compound & symmetry & system & theory & remark & result & measured \\
\hline
AlGa2Sc3N6 & Cm, no. 8 & +1.6% biaxial strain in the (100) plane, other dimensions held & r2SCAN & - & mean electronic relative permittivity 5.917; long-wavelength refractive index (mean over directions) 2.432 & - \\
4H-SiC & P6_3mc, no. 186 & +3.6% biaxial strain in the (0001) plane, other dimensions held & LDA & - & mean electronic relative permittivity 7.365 & unstrained SiC (4H, P63mc): electronic permittivity 6.78 (along c) \\
cubic AlSb & - & - & LDA & doubtful & mean electronic relative permittivity 12.48; long-wavelength refractive index (mean over directions) 3.533 & electronic permittivity 9.88 (cubic), refractive index 3.4 (approximate) \\
AlN & Fm-3m & -1% biaxial strain in the (111) plane & PBE & - & mean electronic relative permittivity 4.994; long-wavelength refractive index (mean over directions) 2.235; birefringence (extraordinary less ordinary index) 0.016 & unstrained AlN (P63mc): electronic permittivity 4.6, refractive index 2.15 (at 413.3 nm) \\
PbCsBr2I & P4/mmm, no. 123 & +1.6% uniaxial strain along [110] & PBEsol & doubtful: the k-mesh, or the interpolation on it, may be too coarse & mean electronic relative permittivity 4.539; long-wavelength refractive index (mean over directions) 2.131 & - \\
Ga2PAs & Pmn2_1, no. 31 & +2% biaxial strain in the (001) plane, other dimensions held & PBEsol & doubtful & mean electronic relative permittivity 12.77; long-wavelength refractive index (mean over directions) 3.574 & - \\
RbI & Fm-3m, no. 225 & on the lattice of RbBr & revPBE & - & mean electronic relative permittivity 2.829; long-wavelength refractive index (mean over directions) 1.682; birefringence (extraordinary less ordinary index) 0.000 & unstrained RbI (NaCl type, Fm-3m): electronic permittivity 2.63; unstrained RbI (cubic, Fm-3m): refractive index 1.6474 (at 589 nm, 298 K) \\
AlInN2 & P3m1, no. 156 & +1% biaxial strain in the (0001) plane & AM05 & doubtful & mean electronic relative permittivity 6.513; long-wavelength refractive index (mean over directions) 2.552 & - \\
rock-salt BaSe & Fm-3m & - & PBEsol & - & mean electronic relative permittivity 5.578 & electronic permittivity 4.97 (rock-salt) \\
CuLiS & P6_3/mmc, no. 194 & +1% biaxial strain in the (0001) plane & PBE & doubtful & mean electronic relative permittivity 8.635; long-wavelength refractive index (mean over directions) 2.938 & - \\
α-CoNaO2 & - & -4.5% uniaxial strain along [0001], other dimensions held & PBEsol & doubtful & mean electronic relative permittivity 8.229; long-wavelength refractive index (mean over directions) 2.869 & - \\
Se2S & C2, no. 5 & - & PBE+D3(BJ) & doubtful & mean electronic relative permittivity 13.10; long-wavelength refractive index (mean over directions) 3.619 & - \\
FeRuS4 & P2/m, no. 10 & +1% biaxial strain in the (010) plane & PBEsol & doubtful & mean electronic relative permittivity 19.90; long-wavelength refractive index (mean over directions) 4.461 & - \\
zinc-blende BAs & - & - & PBE & - & mean electronic relative permittivity 9.863; long-wavelength refractive index (mean over directions) 3.140; birefringence (extraordinary less ordinary index) 0.000 & refractive index 3.04 (zincblende, at 908 nm) \\
GaScN2 & P3m1, no. 156 & - & PBE & - & mean electronic relative permittivity 6.500 & - \\
Ag2HgI4 & I-4 & - & PBEsol & doubtful & mean electronic relative permittivity 6.045; long-wavelength refractive index (mean over directions) 2.459 & - \\